Task: estimate the rev-vdW-DF2 result for SnSi2CGe2 [Imm2].
Answer: density of states within about 0.2 eV of the Fermi energy 0.215 states/eV per atom

Q: What does WC give for Al3Ru4Nb [Pmmm]?
A: The density of states within about 0.2 eV of the Fermi energy is 0.582 states/eV per atom.

Q: What does TM give for C40 titanium disilicide [P6_222]?
A: The density of states within about 0.2 eV of the Fermi energy is 0.399 states/eV per atom.

Q: What does DFT-HSE06 give for AgInSn2 [P4/mmm]?
A: The density of states within about 0.2 eV of the Fermi energy is 0.324 states/eV per atom and the ⟨vF⟩ is 10.46 10⁵ m/s.

Task: estimate the optPBE-vdW result for B1 zirconium nitride (+4.5% [001]/[110] shear strain).
Answer: density of states within about 0.2 eV of the Fermi energy 0.338 states/eV per atom, ⟨vF⟩ 9.736 10⁵ m/s and shear stress τ 4.860 GPa

Task: estimate the HSE12 result for niobium-tin [Pm-3n] (at the lattice parameters of Mo3Sn).
Answer: density of states within about 0.2 eV of the Fermi energy 1.041 states/eV per atom

Q: What does DFT (LDA) give for SnInSr [P6_3mc]?
A: The density of states within about 0.2 eV of the Fermi energy is 0.533 states/eV per atom.

Task: estimate the DFT-PBEsol result for In2NAs [P-4m2].
Answer: density of states within about 0.2 eV of the Fermi energy 0.207 states/eV per atom and ⟨vF⟩ 2.939 10⁵ m/s

Q: What does DFT-HSE06 give for V2NbCN2 [Amm2] (at the lattice parameters of NbMo2CN2)?
A: The density of states within about 0.2 eV of the Fermi energy is 0.486 states/eV per atom.

Q: What does DFT-r2SCAN give for TaF2Cl2 [P2/c] (at 4.5 GPa)?
A: The density of states within about 0.2 eV of the Fermi energy is 0.350 states/eV per atom.

Task: estimate the DFT-r2SCAN result for PdTiZr2Si4 [Pm].
Answer: density of states within about 0.2 eV of the Fermi energy 0.525 states/eV per atom

Q: What does DFT-r2SCAN give for CuRhZnSi [F-43m]?
A: The density of states within about 0.2 eV of the Fermi energy is 0.379 states/eV per atom, the ⟨vF⟩ is 8.009 10⁵ m/s, the intraband plasma frequency ωp (isotropic average) is 7.141 eV and the (ρλ)_avg over directions is 7.832 10⁻¹⁶ Ω m².

Q: What does DFT-PBEsol give for Ba2YZrO6 [C2/m]?
A: The density of states within about 0.2 eV of the Fermi energy is 1.062 states/eV per atom, the Hill-averaged shear modulus GH is 52.59 GPa, the VRH Young's modulus is 138.1 GPa, the Hill-averaged Poisson ratio is 0.313, the polycrystalline longitudinal sound velocity is 5.728 km s⁻¹ and the transverse sound velocity vt of the polycrystalline aggregate is 2.986 km s⁻¹.

Task: estimate the DFT-r2SCAN result for Nb6VTi [P4/mmm].
Answer: density of states within about 0.2 eV of the Fermi energy 1.617 states/eV per atom

Task: estimate the DFT-HSE06 result for Hf2NbC3 [P-3m1] (+1.6% uniaxial strain along [0001], other dimensions held).
Answer: density of states within about 0.2 eV of the Fermi energy 0.205 states/eV per atom, E(ε) − E(0) 5.169 meV per atom and uniaxial stress (+ tensile, − compressive) 8.544 GPa

Task: estimate the LDA (VWN) result for TiHf2N [P6_3/mmc].
Answer: density of states within about 0.2 eV of the Fermi energy 0.949 states/eV per atom

Task: estimate the DFT-r2SCAN result for Cu5Ga [Cmmm] (+1% biaxial strain in the (001) plane).
Answer: density of states within about 0.2 eV of the Fermi energy 0.309 states/eV per atom, E(ε) − E(0) 1.421 meV per atom and average in-plane stress (tensile positive) 1.558 GPa

Task: estimate the DFT-r2SCAN result for Ta4TiW5 [P4/mmm].
Answer: density of states within about 0.2 eV of the Fermi energy 0.896 states/eV per atom

Q: What does optB88-vdW give for NiFeMn [Imm2] (remark: doubtful: the run may have ended in a false, metastable or unconverged electronic or spin state)?
A: The density of states within about 0.2 eV of the Fermi energy is 1.540 states/eV per atom, the ⟨vF⟩ is 2.123 10⁵ m/s, the spin polarization near the Fermi level is 0.21 % and the maximum spin magnetic moment on a single atom is 0.246 μ_B.

Task: estimate the DFT-r2SCAN result for AlZnIr2 [P4/mmm].
Answer: density of states within about 0.2 eV of the Fermi energy 0.198 states/eV per atom, intraband plasma frequency ωp (isotropic average) 6.871 eV, intraband plasma frequency ωp (E ∥ ab) 7.077 eV, c-axis Drude plasma frequency 6.441 eV, (ρλ)_avg over directions 11.19 10⁻¹⁶ Ω m² and product of resistivity and electron mean free path in the ab plane 10.58 10⁻¹⁶ Ω m²

Task: estimate the LDA (VWN) result for CuV3Ta2 [R-3m].
Answer: density of states within about 0.2 eV of the Fermi energy 1.215 states/eV per atom

Task: estimate the DFT (LDA) result for Y3MgO [Pmmm].
Answer: density of states within about 0.2 eV of the Fermi energy 0.834 states/eV per atom

Q: What does WC give for CaNi2PdZn2 [P-3m1]?
A: The density of states within about 0.2 eV of the Fermi energy is 0.435 states/eV per atom.

Q: What does vdW-DF-cx give for Mo2IrCuAl2 [F222]?
A: The density of states within about 0.2 eV of the Fermi energy is 0.446 states/eV per atom.

Q: What does DFT-r2SCAN give for Ga2ZnAg2 [P-3m1]?
A: The density of states within about 0.2 eV of the Fermi energy is 0.198 states/eV per atom, the intraband plasma frequency ωp (isotropic average) is 6.468 eV, the intraband plasma frequency ωp (E ∥ ab) is 6.412 eV, the c-axis Drude plasma frequency is 6.579 eV, the (ρλ)_avg over directions is 13.72 10⁻¹⁶ Ω m² and the product of resistivity and electron mean free path in the ab plane is 14.04 10⁻¹⁶ Ω m².

Q: What does HSEsol+SOC give for BaAsF [Cmcm] ((001) biaxial strain, ε = +2%) (remark: doubtful)?
A: The density of states within about 0.2 eV of the Fermi energy is 0.163 states/eV per atom.

Q: What does DFT-r2SCAN give for TiCo2Nb [Fm-3m]?
A: The density of states within about 0.2 eV of the Fermi energy is 0.830 states/eV per atom, the ⟨vF⟩ is 2.679 10⁵ m/s, the spin polarization near the Fermi level is 72.80 % and the maximum spin magnetic moment on a single atom is 1.524 μ_B.

Task: estimate the PBEsol+SOC result for antiperovskite tetramanganese nitride.
Answer: density of states within about 0.2 eV of the Fermi energy 1.093 states/eV per atom, maximum spin magnetic moment on a single atom 3.651 μ_B and maximum absolute m_orb over all atomic sites 0.003 μ_B
In experiments on Mn4N (Pm-3m), the ordered moment is 0.9 μB (perovskite type, for Mn, Mn(f) site, antiparallel to Mn(e)).

Q: What does OFR2 give for Cu2BaB2 [I4/mmm]?
A: The density of states within about 0.2 eV of the Fermi energy is 0.337 states/eV per atom.

Task: estimate the DFT-PBEsol result for SnSc4B2Se [P-6m2].
Answer: density of states within about 0.2 eV of the Fermi energy 0.624 states/eV per atom

Q: What does DFT (LDA) give for Zr2As [I4/mmm] (at 16 GPa)?
A: The density of states within about 0.2 eV of the Fermi energy is 0.517 states/eV per atom.

Task: estimate the r2SCAN-L result for Al2Cu3Ag2 [C2/m].
Answer: density of states within about 0.2 eV of the Fermi energy 0.258 states/eV per atom